Calculated properties

When the surface reaction PH₂_ads → PH_ads + H_ads on single-crystal Cu(111) is calculated with rev-vdW-DF2, the stretched P-H bond length in the TS geometry (bond breaking) is 2.00 Å, the magnitude of the TS imaginary frequency with the slab atoms held fixed is 730 cm^-1, the transition-state net Bader charge of the adsorbate is -0.30 e and the zero-point vibrational energy correction to the forward reaction barrier is -0.12 eV.